DFT results

## MnAl2 in I4/mmm, non-spin-polarized
r2SCAN results
cell volume per atom: 13 Å³ per atom

## LaAg3Sb2 in P4/nmm
r²SCAN+rVV10 results
cell volume per atom: 23 Å³ per atom

## Ti7Mn8In in Pm-3m
r2SCAN results
cell volume per atom: 15 Å³ per atom

## KSr5Ru3Ta2O18 in R3
r2SCAN results
cell volume per atom: 13 Å³ per atom

## Na2SnOsO6 in R3
r2SCAN results
cell volume per atom: 13 Å³ per atom

## NiCoS2 in P3m1
r²SCAN+rVV10 results
cell volume per atom: 16 Å³ per atom

## Pd5Bi in C2/m
r2SCAN results
cell volume per atom: 16 Å³ per atom

## Ca4Nd4Cu3Al2O16 in I4/mmm
r2SCAN results
cell volume per atom: 12 Å³ per atom

## Cs4(CN)I3 in Cm
r2SCAN results
cell volume per atom: 41 Å³ per atom

## Tc4GeAs3 in R3, no spin
r2SCAN results
cell volume per atom: 15 Å³ per atom

## Al3O4 in C2/c
r2SCAN results
cell volume per atom: 9 Å³ per atom

## SnS3 in P-1
r²SCAN+rVV10 results
cell volume per atom: 25 Å³ per atom

## AgCo(SeO4)2 in C2/m
r²SCAN+U results
cell volume per atom: 13 Å³ per atom

## Cr3Ni3Pd in C2/m
r2SCAN results
cell volume per atom: 12 Å³ per atom

## Ag2TiSnO6 in P2
r²SCAN+rVV10 results
cell volume per atom: 12 Å³ per atom

## Be3SiS5 in P63mc
r2SCAN results
cell volume per atom: 22 Å³ per atom